According to B3LYP-D4/C-PCM, the wet-etch step in which aqueous OH⁻ breaks the SiH-Si dimer backbond of the H-capped Si9 cage cut from Si(100) (explicit solvation by 3 further H2O, 1 mol dm⁻³ etchant, by an associative mechanism) (remark: this method missed its lab check) has a Gibbs energy rise at 25 °C (between the two points that set ωB97M-V's barrier) of 62.3 kJ/mol.
At the B3LYP-D4/C-PCM level, HF attack on the germanium model cluster Ge(GeH3)3-GeH3 with Ge–Ge bond rupture in aqueous solution (microsolvated by 3 additional H2O, c(etchant) = 1 mol/L, direct path without an adduct) (remark: this method missed its lab check; ωB97M-V's barriers for Ge and SiGe are far above those from measured etch rates) shows a Gibbs energy rise at 25 °C (between the two points that set ωB97M-V's barrier) of 181.1 kJ/mol.
At the B3LYP-D4/C-PCM level, aqueous-phase scission of the silicon–nitrogen bond in Si(CH3)3-NHSiH3 (a molecular model for SiCN) by HF (explicit solvation by 3 further H2O, 1 mol dm⁻³ etchant, by an associative mechanism) (remark: this method missed its lab check; ωB97M-V's Si-N barriers are far below those from measured etch rates) shows a Gibbs energy rise at 25 °C (between the two points that set ωB97M-V's barrier) of 47.6 kJ/mol.
According to B3LYP-D4/C-PCM, the cleavage of the Si-N bond in Si(NH2)2F-NHSiH3 (a Si3N4 model cluster) by aqueous F⁻ (explicit solvation by 4 further H2O, 1 mol dm⁻³ etchant, by an associative mechanism) (remark: this method missed its lab check; probably overstates the barrier, as another protonated group would leave first; ωB97M-V's Si-N barriers are far below those from measured etch rates) has a Gibbs energy rise at 25 °C (between the two points that set ωB97M-V's barrier) of 89.1 kJ/mol.
At the B3LYP-D4/C-PCM level, the aqueous cleavage of the Si-N bond of Si(OPO(OH)2)(OH)2-NHSiH3 (a cluster model of nitride in phosphoric acid) by H3PO4 (3 further explicit waters, etchant at 1 mol/L, associative path) (remark: this method missed its lab check; ωB97M-V's Si-N barriers are far below those from measured etch rates) shows a Gibbs energy rise at 25 °C (between the two points that set ωB97M-V's barrier) of 22.1 kJ/mol.
According to B3LYP-D4/C-PCM, neutral aqueous hydrolysis of Si(OH)F2–OSiH3 (a cluster mimicking SiO2) at the Si–O bond (associative pathway in pure water, 3 extra explicit H2O) (remark: this method missed its lab check) has a Gibbs energy rise at 25 °C (between the two points that set ωB97M-V's barrier) of 44.6 kJ/mol.
According to B3LYP-D4/C-PCM, acid hydrolysis of the In–O bond in the In2O3 cluster model In(OH)2(H2O)-OIn(OH)2(H2O) by aqueous H3O⁺ (with 3 extra water molecules treated explicitly, 1 mol L⁻¹ etchant, via hydrolysis) (remark: this method missed its lab check; the metal has fewer neighbors than in many solids, so may react far more easily than its film; the metal may hold too few waters; ωB97M-V's barriers on metals are below measured ones; forms with a further bridge, which can be much lower, were left out) has a Gibbs energy rise at 25 °C (between the two points that set ωB97M-V's barrier) of 44.4 kJ/mol.
According to B3LYP-D4/C-PCM, Ti–O bond cleavage in TiF3-OTi(OH)3 (a cluster model of TiO2) by HF together with H3O⁺ in aqueous solution (via initial addition of the incoming ligand to the metal, 1 M etchant as a preformed complex, 3 added explicit waters) (remark: this method missed its lab check; the metal has fewer neighbors than in many solids, so may react far more easily than its film; the metal may hold too few waters; ωB97M-V's barriers on metals are below measured ones; forms with a further bridge, which can be much lower, were left out) has a Gibbs energy rise at 25 °C (between the two points that set ωB97M-V's barrier) of 36.0 kJ/mol.
At the B3LYP-D4/C-PCM level, Si–O bond cleavage in Si(OSiH3)(OH)2-OSiH3 (a cluster model of SiO2) by HF together with H3O⁺ in aqueous solution (3 extra explicit H2O, [preassociated etchant] = 1 M, associative mechanism) (remark: this method missed its lab check) shows a Gibbs energy rise at 25 °C (between the two points that set ωB97M-V's barrier) of 75.0 kJ/mol.
According to B3LYP-D4/C-PCM, the rupture of the Si–O bond of SiH2(SiH3)-OH, a molecular model of silicon, by H3PO4 in aqueous medium (explicit solvation by 3 further H2O, 1 mol dm⁻³ etchant, by an associative mechanism) (remark: this method missed its lab check) has a Gibbs energy rise at 25 °C (between the two points that set ωB97M-V's barrier) of 60.4 kJ/mol.
At the B3LYP-D4/C-PCM level, the wet-etch step in which aqueous HF2⁻ breaks the Si-O bond of SiF2-O in a SiF2O(SiH2O)2 ring model of strained SiO2 (explicit solvation by 3 further H2O, 1 mol dm⁻³ etchant, by an associative mechanism) (remark: this method missed its lab check) shows a Gibbs energy rise at 25 °C (between the two points that set ωB97M-V's barrier) of 31.3 kJ/mol.
According to B3LYP-D4/C-PCM, acidic Ge–N hydrolysis of Ge(OH)3-NHGe(OH)3 (oxidized Ge nitride surface cluster) with H3O⁺(aq) (explicit solvation by 3 further H2O, 1 mol dm⁻³ etchant, by an associative mechanism) (remark: this method missed its lab check; a lower path may exist) has a Gibbs energy rise at 25 °C (between the two points that set ωB97M-V's barrier) of 35.2 kJ/mol.
At the B3LYP-D4/C-PCM level, the cleavage of the Si–N bond of the silicon nitride cluster model Si(NH2)2(OH)-NH2 by HF in aqueous solution (explicit solvation by 3 further H2O, 1 mol dm⁻³ etchant, by an associative mechanism) (remark: this method missed its lab check; ωB97M-V's Si-N barriers are far below those from measured etch rates) shows a Gibbs energy rise at 25 °C (between the two points that set ωB97M-V's barrier) of 34.4 kJ/mol.
At the B3LYP-D4/C-PCM level, aqueous acid attack by H3O⁺ on cluster-modeled low-k organosilicate (Si(CH3)3-OSiH3) with hydrolytic Si-O bond rupture (microsolvated by 3 additional H2O, c(etchant) = 1 mol/L, direct path without an adduct) (remark: this method missed its lab check; probably too high, as the hydronium must stay beside the bond) shows a Gibbs energy rise at 25 °C (between the two points that set ωB97M-V's barrier) of 103.2 kJ/mol.
According to B3LYP-D4/C-PCM, Si–N bond cleavage in Si(CH3)2(NH2)-NHSiH3 (a cluster model of SiCN) by F⁻ in aqueous solution (explicit solvation by 3 further H2O, 1 mol dm⁻³ etchant, by an associative mechanism) (remark: this method missed its lab check; ωB97M-V's Si-N barriers are far below those from measured etch rates) has a Gibbs energy rise at 25 °C (between the two points that set ωB97M-V's barrier) of 110.4 kJ/mol.
At the B3LYP-D4/C-PCM level, aqueous-phase scission of the germanium–oxygen bond in GeCl(OH)2-OGeH3 (a molecular model for GeO2) by HF (explicit solvation by 3 further H2O, 1 mol dm⁻³ etchant, by an associative mechanism) (remark: this method missed its lab check) shows a Gibbs energy rise at 25 °C (between the two points that set ωB97M-V's barrier) of 30.8 kJ/mol.
At the B3LYP-D4/C-PCM level, the aqueous cleavage of the Ge-O bond of GeF3-OSiH3 (a cluster model of SiGe's oxide) by water (3 further explicit waters, in pure water, associative path) (remark: this method missed its lab check) shows a Gibbs energy rise at 25 °C (between the two points that set ωB97M-V's barrier) of 46.9 kJ/mol.
According to B3LYP-D4/C-PCM, the aqueous cleavage of the Ge-Si bond of GeH2(SiH3)-SiH3 (a cluster model of SiGe) by F⁻ with NH4⁺ (3 further explicit waters, etchant at 1 mol/L, its parts already together, direct path with no adduct) (remark: this method missed its lab check; ωB97M-V's barriers for Ge and SiGe are far above those from measured etch rates) has a Gibbs energy rise at 25 °C (between the two points that set ωB97M-V's barrier) of 177.1 kJ/mol.
According to B3LYP-D4/C-PCM, the aqueous cleavage of the Si-Ge bond of SiF3-GeH3 (a cluster model of SiGe) by F⁻ (3 further explicit waters, etchant at 1 mol/L, associative path) (remark: this method missed its lab check; ωB97M-V's barriers for Ge and SiGe are far above those from measured etch rates) has a Gibbs energy rise at 25 °C (between the two points that set ωB97M-V's barrier) of 65.9 kJ/mol.
According to B3LYP-D4/C-PCM, neutral aqueous hydrolysis of Ge(SiH3)2(OH)–SiH3 (a cluster mimicking SiGe) at the Ge–Si bond (microsolvated by 3 additional waters, in pure water, direct adduct-free channel) (remark: this method missed its lab check; ωB97M-V's barriers for Ge and SiGe are far above those from measured etch rates) has a Gibbs energy rise at 25 °C (between the two points that set ωB97M-V's barrier) of 170.9 kJ/mol.
At the B3LYP-D4/C-PCM level, the Si-Br cleavage reaction between the HF2⁻ anion and halogen-etched silicon in aqueous media (cluster model: SiH2(SiH3)-Br) (explicit solvation by 3 further H2O, 1 mol dm⁻³ etchant, by an associative mechanism) (remark: this method missed its lab check; rough, as its top isn't a saddle) shows a Gibbs energy rise at 25 °C (between the two points that set ωB97M-V's barrier) of 37.5 kJ/mol.
At the B3LYP-D4/C-PCM level, B–O hydrolysis assisted by H3PO4(aq) in borosilicate glass modeled as the B(OH)2–OSi(OH)3 cluster (explicit solvation by 3 further H2O, 1 mol dm⁻³ etchant, by an associative mechanism) (remark: this method missed its lab check) shows a Gibbs energy rise at 25 °C (between the two points that set ωB97M-V's barrier) of 44.2 kJ/mol.
At the B3LYP-D4/C-PCM level, the reaction of water with SiH(SiH3)2-F (a cluster model for silicon previously etched with a halogen) that breaks the Si-F bond in aqueous solution (associative pathway in pure water, 3 extra explicit H2O) (remark: this method missed its lab check) shows a Gibbs energy rise at 25 °C (between the two points that set ωB97M-V's barrier) of 71.9 kJ/mol.
According to B3LYP-D4/C-PCM, Ge-Si bond breaking by OH⁻(aq) in SiGe modeled as a Ge(SiH3)3-SiH3 cluster (microsolvated by 3 additional H2O, c(etchant) = 1 mol/L, direct path without an adduct) (remark: this method missed its lab check; ωB97M-V's barriers for Ge and SiGe are far above those from measured etch rates) has a Gibbs energy rise at 25 °C (between the two points that set ωB97M-V's barrier) of 132.1 kJ/mol.